Q: What does rev-vdW-DF2 give for a (11-20) thin film of lanthanum gold arsenide (LaAuAs) (approximately 9 Å thick, indexed in the ordered unit cell, with Ag on the outermost Au sites)?
A: The calculated electronic band gap is 0.0 eV.

Task: estimate the PBEsol result for the (101) surface of PtAu4 (space group I4/m) (6.9 Å film).
Answer: calculated electronic band gap 0.0 eV

Task: estimate the HSE06 result for a (001) thin film of Hf-Zn compound Hf2Zn3 (roughly 8 angstroms thick).
Answer: calculated electronic band gap 0.0 eV

Q: What does PBEsol give for the (100) surface of Ca4YSe5 (space group I4/mmm) (8.2 Å film)?
A: The calculated electronic band gap is 0.0 eV.